First-principles data

compound, symmetry, system, functional, lowest optical phonon at the zone centre (negative if imaginary) [cm⁻¹], mean electronic relative permittivity, long-wavelength refractive index (mean over directions), birefringence (extraordinary less ordinary index)
Cs2LiAuF6, "I4/mmm, no. 139", -, PBEsol, 54.87, 2.764, 1.663, -0.122
sodium hydrogen sulfide, "I4/m, no. 87", ε_biax = +1.2% in the (001) plane, PBEsol, 35.27, 3.718, 1.928, -0.129